DFT results

H/Ge(110) surface, H-covered everywhere but the reaction site, reaction SiF4(g) → SiF3* + F* (dissociative adsorption) at two bonded surface atoms (bare Ge and bare Ge), surface cell area 1.36 nm² / transition-state theory on RPBE//r²SCAN+rVV10 (remark: r2SCAN+rVV10 missed its lab check on barriers; a higher saddle may lie on the way) / log10 of the rate of crossing the barrier in s⁻¹ (from the gas at 1 Torr, per free site, 300 °C) -9.4 / log10 of the rate of crossing the barrier in s⁻¹ (from the gas at 1 Torr, per free site, 400 °C) -7.7 / log10 of the rate of crossing the barrier in s⁻¹ (from the gas at 1 Torr, per free site, 500 °C) -6.4
α-cristobalite SiO2(101) with 4.9 single silanols per nm², reaction O-Nb(OEt)4* + H2O → O-Nb(OH)(OEt)3* + EtOH (co-reactant's ligand exchange; following O-H* + Nb(OEt)5 → O-Nb(OEt)4* + EtOH; the grafted Nb is bonded to one O and one OH of the surface), 1.63 nm² cell / transition-state theory on RPBE//r²SCAN+rVV10 (remark: r2SCAN+rVV10 missed its lab check on barriers; the products lie above the transition state) / log10 of the rate of crossing the barrier in s⁻¹ (from the gas at 1 Torr, per free site, 400 °C) 2.3 / log10 of the rate constant of crossing the barrier in s⁻¹ (from the adsorbed state, 100 °C) 10.8 / log10 of the rate constant of crossing the barrier in s⁻¹ (from the adsorbed state, 200 °C) 11.2 / log10 of the rate constant of crossing the barrier in s⁻¹ (from the adsorbed state, 300 °C) 11.4 / log10 of the rate constant of crossing the barrier in s⁻¹ (from the adsorbed state, 400 °C) 11.5
otherwise H-covered 4H-SiC(0001), reaction H(g) + NH2* → NH* + H2(g) (abstraction by a radical) at a surface Si atom, a neighbouring Si bears H, 0.98 nm² cell / transition-state theory on HSE06-D3(BJ)//r²SCAN+rVV10 (remark: r2SCAN+rVV10 missed its lab check on barriers) / log10 of the rate of crossing the barrier in s⁻¹ (from the gas at 1 Torr, per free site, 1100 °C) 2.7 / log10 of the rate of crossing the barrier in s⁻¹ (from the gas at 1 Torr, per free site, 1350 °C) 3.1 / log10 of the rate of crossing the barrier in s⁻¹ (from the gas at 1 Torr, per free site, 1600 °C) 3.3
2×1-reconstructed Si(001) with rebonded SB steps, otherwise H-terminated, reaction C2H4(g) → C2H4* (addition to dangling bonds; one C atom bonds to each site) at the two atoms of the upper terrace's last dimer (bare Si and bare Si), surface cell area 4.73 nm² / transition-state theory on rev-vdW-DF2//r²SCAN+rVV10 (remark: r2SCAN+rVV10 missed its lab check on barriers) / log10 of the rate of crossing the barrier in s⁻¹ (from the gas at 1 Torr, per free site, 400 °C) 4.5 / log10 of the rate of crossing the barrier in s⁻¹ (from the gas at 1 Torr, per free site, 600 °C) 3.9 / log10 of the rate of crossing the barrier in s⁻¹ (from the gas at 1 Torr, per free site, 800 °C) 3.6 / log10 of the rate of crossing the barrier in s⁻¹ (from the gas at 1 Torr, per free site, 1000 °C) 3.4
β-phase Si3N4(0001) at coverages of 6.0 NH2 nm⁻² and 6.0 NH nm⁻², reaction Ga-N-H* + SiH2Cl2 → Ga-N-SiH2Cl* + HCl (next cycle's ligand exchange; following N-H* + GaMe3 → N-GaMe2* + CH4 and then N-GaMe2* + NH3 → N-GaMe(NH2)* + CH4 and then N-GaMe(NH2)* + NH3 → N-Ga(NH2)2* + CH4; the grafted Ga is bonded to one N and one NH2 of the surface), 1.50 nm² surface cell / transition-state theory on RPBE//r²SCAN+rVV10 (remark: r2SCAN+rVV10 missed its lab check on barriers; a higher saddle may lie on the way; the products lie above the transition state) / log10 of the rate of crossing the barrier in s⁻¹ (from the gas at 1 Torr, per free site, 300 °C) -1.6 / log10 of the rate of crossing the barrier in s⁻¹ (from the gas at 1 Torr, per free site, 400 °C) -1.2 / log10 of the rate constant of crossing the barrier in s⁻¹ (from the adsorbed state, 100 °C) 2.3 / log10 of the rate constant of crossing the barrier in s⁻¹ (from the adsorbed state, 200 °C) 4.6 / log10 of the rate constant of crossing the barrier in s⁻¹ (from the adsorbed state, 300 °C) 6.1 / log10 of the rate constant of crossing the barrier in s⁻¹ (from the adsorbed state, 400 °C) 7.2
GaAs (110) surface, OH:Ga = 1:1 and H:As = 1:1 in the top layer, OH on Ga and H on As, reaction O-H* + Si2Cl6 → O-Si(SiCl3)Cl2* + HCl (first ligand exchange; SiCl3 = trichlorosilyl), surface cell area 1.35 nm² / transition-state theory on rev-vdW-DF2//r²SCAN+rVV10 (remark: r2SCAN+rVV10 missed its lab check on barriers; a lower path may exist) / log10 of the rate of crossing the barrier in s⁻¹ (from the gas at 1 Torr, per free site, 100 °C) 3.0 / log10 of the rate of crossing the barrier in s⁻¹ (from the gas at 1 Torr, per free site, 200 °C) 2.1 / log10 of the rate of crossing the barrier in s⁻¹ (from the gas at 1 Torr, per free site, 300 °C) 1.6 / log10 of the rate of crossing the barrier in s⁻¹ (from the gas at 1 Torr, per free site, 400 °C) 1.2
adsorbate-free α-MoO3(010), ligand transfer O* + SOF2 → O-SOF* + F*, which hands F to a top Mo atom (originally bonded to 6 O), surface unit cell of 1.29 nm² / transition-state theory on r²SCAN+rVV10 (remark: not checked against measurements; the slab may be too thin) / log10 of the rate of crossing the barrier in s⁻¹ (from the gas at 1 Torr, per free site, 150 °C) -15.5 / log10 of the rate of crossing the barrier in s⁻¹ (from the gas at 1 Torr, per free site, 250 °C) -12.3 / log10 of the rate of crossing the barrier in s⁻¹ (from the gas at 1 Torr, per free site, 350 °C) -10.1 / log10 of the rate constant of crossing the barrier in s⁻¹ (from the adsorbed state, 150 °C) -7.1 / log10 of the rate constant of crossing the barrier in s⁻¹ (from the adsorbed state, 250 °C) -3.5 / log10 of the rate constant of crossing the barrier in s⁻¹ (from the adsorbed state, 350 °C) -1.0
H-precovered AlN(0001), reaction site excepted, reaction H2(g) + C2H5* → H* + C2H6(g) (exchange with a surface group; the molecule's H atom bonds to the surface group's C atom, and the rest of the molecule stays on the surface) at a surface Al atom, fractional H surface coverage 0.75, Al-H at a neighbouring site, slab supercell with 1.00 nm² surface area per side / transition-state theory on r²SCAN+rVV10 (remark: not checked against measurements; a higher saddle may lie on the way) / log10 of the rate of crossing the barrier in s⁻¹ (from the gas at 1 Torr, per free site, 1100 °C) 2.1 / log10 of the rate of crossing the barrier in s⁻¹ (from the gas at 1 Torr, per free site, 1350 °C) 2.5 / log10 of the rate of crossing the barrier in s⁻¹ (from the gas at 1 Torr, per free site, 1600 °C) 2.7
F-covered monoclinic HfO2(-111), 18.3 F atoms/nm², ligand transfer F* + Al(CH3)3 → CH3* + AlF(CH3)2, which hands CH3 to a top Hf atom (originally bonded to 5 F and 3 O; already with 1 CH3 in place of as many F), surface unit cell of 1.31 nm² / transition-state theory on RPBE//r²SCAN+rVV10 (remark: r2SCAN+rVV10 missed its lab check on barriers; a higher saddle may lie on the way; a surface atom is also pulled from its site; the starting surface has a lower form; the surface is metastable, as it has a lower form) / log10 of the rate of crossing the barrier in s⁻¹ (from the gas at 1 Torr, per free site, 150 °C) -11.6 / log10 of the rate of crossing the barrier in s⁻¹ (from the gas at 1 Torr, per free site, 250 °C) -9.6 / log10 of the rate of crossing the barrier in s⁻¹ (from the gas at 1 Torr, per free site, 350 °C) -8.2
MgF2(110) surface, ligand transfer F* + SiHCl(CH3)2 → H* + SiFCl(CH3)2, which hands H to a top Mg atom (originally bonded to 5 F), surface unit cell of 1.58 nm² / transition-state theory on RPBE//r²SCAN+rVV10 (remark: r2SCAN+rVV10 missed its lab check on barriers; a lower path may exist; the barrier may be largely the molecule's release from another site; the products lie above the transition state) / log10 of the rate of crossing the barrier in s⁻¹ (from the gas at 1 Torr, per free site, 150 °C) -19.5 / log10 of the rate of crossing the barrier in s⁻¹ (from the gas at 1 Torr, per free site, 250 °C) -15.7 / log10 of the rate of crossing the barrier in s⁻¹ (from the gas at 1 Torr, per free site, 350 °C) -13.1
GaN (0001) (otherwise H-covered, in-plane strain: −3.0%), reaction NH3(g) + CH3* → NH2* + CH4(g) (exchange with a surface group; the molecule's H atom bonds to the surface group's C atom, and the rest of the molecule stays on the surface) at a surface Ga atom, fractional H surface coverage 0.75, Ga-H at a neighbouring site, slab supercell with 0.99 nm² surface area per side / transition-state theory on HSE06-D3(BJ)//r²SCAN+rVV10 (remark: not checked against measurements) / log10 of the rate of crossing the barrier in s⁻¹ (from the gas at 1 Torr, per free site, 700 °C) 3.8 / log10 of the rate of crossing the barrier in s⁻¹ (from the gas at 1 Torr, per free site, 900 °C) 3.5 / log10 of the rate of crossing the barrier in s⁻¹ (from the gas at 1 Torr, per free site, 1100 °C) 3.4 / log10 of the rate constant of crossing the barrier in s⁻¹ (from the adsorbed state, 700 °C) 5.5 / log10 of the rate constant of crossing the barrier in s⁻¹ (from the adsorbed state, 900 °C) 6.8 / log10 of the rate constant of crossing the barrier in s⁻¹ (from the adsorbed state, 1100 °C) 7.8